According to RPBE at r²SCAN's lattice, Cl incorporated on the O sublattice (Cl_O) in monoclinic ZrO₂ (space group P2₁/c) (charge state +1, 3-fold coordinated O site, C1 symmetry) has an average Cl–Zr bond length over 2 bonds to the defect Cl of 2.438 Å.